Computed values

gas-phase ligand-exchange reaction ZrF4 + SiH3N(CH3)2 → Zr(N(CH3)2)F3 + SiH3F | collision-limit rate theory on PBE0-D3(BJ)//ωB97X-D3(BJ) (remark: not checked against measurements; no saddle was found, and the real rate may be far lower; a second search found a slower path, over a saddle) | log10 of an upper limit on the rate constant (cm³ molecule⁻¹ s⁻¹) at 100 °C in the high-pressure limit: -12.3 | log10 of an upper limit on the rate constant (cm³ molecule⁻¹ s⁻¹) at 200 °C in the high-pressure limit: -11.7 | log10 of an upper limit on the rate constant (cm³ molecule⁻¹ s⁻¹) at 300 °C in the high-pressure limit: -11.3 | log10 of an upper limit on the rate constant (cm³ molecule⁻¹ s⁻¹) at 400 °C in the high-pressure limit: -11.0
gas-phase reaction CH3C(O)OH + Si(O)(OSiH3)2 → Si(OH)(OSiH3)2(OC(O)(CH3)), second reactant: a molecular model of a silanone, which is an Si=O; surface modeled: silica | collision theory for hard spheres 5 Å across (remark: not checked against measurements; no saddle was found, and the real rate may be far lower) | log10 of an upper limit on the rate constant (cm³ molecule⁻¹ s⁻¹) at 100 °C in the high-pressure limit: -9.5 | log10 of an upper limit on the rate constant (cm³ molecule⁻¹ s⁻¹) at 200 °C in the high-pressure limit: -9.4 | log10 of an upper limit on the rate constant (cm³ molecule⁻¹ s⁻¹) at 300 °C in the high-pressure limit: -9.4 | log10 of an upper limit on the rate constant (cm³ molecule⁻¹ s⁻¹) at 400 °C in the high-pressure limit: -9.3
the gas-phase oxidative addition Rh(EtCp) + SiH4 → RhH(EtCp)(SiH3) | collision theory for hard spheres 5 Å across (remark: not checked against measurements; no saddle was found, and the real rate may be far lower; needs a change of spin, so may be far slower; may be far slower at low pressure) | log10 of the upper-bound rate coefficient in cm³/(molecule·s) at the high-pressure limit (HPL) for the singlet route at 100 °C: -9.4 | log10 of the upper-bound rate coefficient in cm³/(molecule·s) at the high-pressure limit (HPL) for the singlet route at 200 °C: -9.3 | log10 of the upper-bound rate coefficient in cm³/(molecule·s) at the high-pressure limit (HPL) for the singlet route at 300 °C: -9.3 | log10 of the upper-bound rate coefficient in cm³/(molecule·s) at the high-pressure limit (HPL) for the singlet route at 400 °C: -9.2
SiH2Cl2 oxidative addition at the iridium center of Ir(acac)(CO) yielding IrH(SiHCl2)(acac)(CO) in the gas phase, acac: acetylacetonate | collision theory for hard spheres 5 Å across (remark: not checked against measurements; no saddle was found, and the real rate may be far lower; may be far slower at low pressure) | log10 of an upper limit on the rate constant (cm³ molecule⁻¹ s⁻¹) at 100 °C in the high-pressure limit: -9.6 | log10 of an upper limit on the rate constant (cm³ molecule⁻¹ s⁻¹) at 200 °C in the high-pressure limit: -9.5 | log10 of an upper limit on the rate constant (cm³ molecule⁻¹ s⁻¹) at 300 °C in the high-pressure limit: -9.5 | log10 of an upper limit on the rate constant (cm³ molecule⁻¹ s⁻¹) at 400 °C in the high-pressure limit: -9.5
the gas-phase ligand exchange ScCp3 + AlH3 → ScHCp2 + AlH2Cp | collision-limit rate theory on r2SCAN-D4//ωB97X-D3(BJ) (remark: not checked against measurements; no saddle was found, and the real rate may be far lower; the pair may be trapped as a complex) | log10 of an upper limit on the rate constant (cm³ molecule⁻¹ s⁻¹) at 100 °C in the high-pressure limit: -10.3 | log10 of an upper limit on the rate constant (cm³ molecule⁻¹ s⁻¹) at 200 °C in the high-pressure limit: -9.7 | log10 of an upper limit on the rate constant (cm³ molecule⁻¹ s⁻¹) at 300 °C in the high-pressure limit: -9.4 | log10 of an upper limit on the rate constant (cm³ molecule⁻¹ s⁻¹) at 400 °C in the high-pressure limit: -9.3
the gas-phase protolysis Co(tmeda)Cl2 + HCOOH → Co(tmeda)(HCOO)Cl + HCl, tmeda: tetramethylethylenediamine | collision-limit rate theory on ωB97M-V//ωB97X-D3(BJ) (remark: this method missed its lab check on rates; no saddle was found, and the real rate may be far lower; a second search found a slower path, over a saddle) | log10 of an upper limit on the rate constant (cm³ molecule⁻¹ s⁻¹) at 100 °C in the high-pressure limit: -14.7 | log10 of an upper limit on the rate constant (cm³ molecule⁻¹ s⁻¹) at 200 °C in the high-pressure limit: -13.8 | log10 of an upper limit on the rate constant (cm³ molecule⁻¹ s⁻¹) at 300 °C in the high-pressure limit: -13.2 | log10 of an upper limit on the rate constant (cm³ molecule⁻¹ s⁻¹) at 400 °C in the high-pressure limit: -12.8
gas-phase ligand-exchange reaction NbI5 + AlCl3 → NbClI4 + AlCl2I | collision-limit rate theory on ωB97M-V//ωB97X-D3(BJ) (remark: not checked against measurements; no saddle was found, and the real rate may be far lower) | log10 of an upper limit on the rate constant (cm³ molecule⁻¹ s⁻¹) at 100 °C in the high-pressure limit: -9.7 | log10 of an upper limit on the rate constant (cm³ molecule⁻¹ s⁻¹) at 200 °C in the high-pressure limit: -9.7 | log10 of an upper limit on the rate constant (cm³ molecule⁻¹ s⁻¹) at 300 °C in the high-pressure limit: -9.6 | log10 of an upper limit on the rate constant (cm³ molecule⁻¹ s⁻¹) at 400 °C in the high-pressure limit: -9.6
the gas-phase ligand exchange Zn(C2H5)2 + BH3 → ZnH(C2H5) + BH2CH2CH3 | collision theory for hard spheres 5 Å across (remark: not checked against measurements; no saddle was found, and the real rate may be far lower) | log10 of an upper limit on the rate constant (cm³ molecule⁻¹ s⁻¹) at 100 °C in the high-pressure limit: -9.2 | log10 of an upper limit on the rate constant (cm³ molecule⁻¹ s⁻¹) at 200 °C in the high-pressure limit: -9.2 | log10 of an upper limit on the rate constant (cm³ molecule⁻¹ s⁻¹) at 300 °C in the high-pressure limit: -9.1 | log10 of an upper limit on the rate constant (cm³ molecule⁻¹ s⁻¹) at 400 °C in the high-pressure limit: -9.1
homogeneous gas-phase protolytic reaction between RhCl3 and CH3OH producing Rh(CH3O)Cl2 and HCl | collision-limit rate theory on PBE0-D3(BJ)//ωB97X-D3(BJ) (remark: the same calculation in ωB97M-V missed its lab check on rates; no saddle was found, and the real rate may be far lower; a ground state's spin is unsure) | log10 of an upper limit on the rate constant (cm³ molecule⁻¹ s⁻¹) at 100 °C in the high-pressure limit: -12.1 | log10 of an upper limit on the rate constant (cm³ molecule⁻¹ s⁻¹) at 200 °C in the high-pressure limit: -11.7 | log10 of an upper limit on the rate constant (cm³ molecule⁻¹ s⁻¹) at 300 °C in the high-pressure limit: -11.4 | log10 of an upper limit on the rate constant (cm³ molecule⁻¹ s⁻¹) at 400 °C in the high-pressure limit: -11.2
gas-phase ligand exchange Al(CH3CH(CH3)O)(CH3)2 + AlH3 → AlH(CH3)2 + AlH2(CH3CH(CH3)O) | collision-limit rate theory on ωB97M-V//ωB97X-D3(BJ) (remark: not checked against measurements; no saddle was found, and the real rate may be far lower; the pair may be trapped as a complex) | log10 of an upper limit on the rate constant (cm³ molecule⁻¹ s⁻¹) at 100 °C in the high-pressure limit: -9.5 | log10 of an upper limit on the rate constant (cm³ molecule⁻¹ s⁻¹) at 200 °C in the high-pressure limit: -9.4 | log10 of an upper limit on the rate constant (cm³ molecule⁻¹ s⁻¹) at 300 °C in the high-pressure limit: -9.4 | log10 of an upper limit on the rate constant (cm³ molecule⁻¹ s⁻¹) at 400 °C in the high-pressure limit: -9.3
gas-phase oxidative addition RhCp + HI → RhHCpI | collision theory for hard spheres 5 Å across (remark: not checked against measurements; no saddle was found, and the real rate may be far lower; needs a change of spin, so may be far slower; may be far slower at low pressure) | log10 of the upper-bound rate coefficient in cm³/(molecule·s) at the high-pressure limit (HPL) for the singlet route at 100 °C: -9.6 | log10 of the upper-bound rate coefficient in cm³/(molecule·s) at the high-pressure limit (HPL) for the singlet route at 200 °C: -9.5 | log10 of the upper-bound rate coefficient in cm³/(molecule·s) at the high-pressure limit (HPL) for the singlet route at 300 °C: -9.5 | log10 of the upper-bound rate coefficient in cm³/(molecule·s) at the high-pressure limit (HPL) for the singlet route at 400 °C: -9.5
gas-phase abstraction reaction of MoCl5 with SiCl3 to give MoCl4 and SiCl4 | collision theory for hard spheres 5 Å across (remark: not checked against measurements; no saddle was found, and the real rate may be far lower) | log10 of an upper limit on the rate constant (cm³ molecule⁻¹ s⁻¹) at 100 °C in the high-pressure limit: -9.6 | log10 of an upper limit on the rate constant (cm³ molecule⁻¹ s⁻¹) at 200 °C in the high-pressure limit: -9.6 | log10 of an upper limit on the rate constant (cm³ molecule⁻¹ s⁻¹) at 300 °C in the high-pressure limit: -9.5 | log10 of an upper limit on the rate constant (cm³ molecule⁻¹ s⁻¹) at 400 °C in the high-pressure limit: -9.5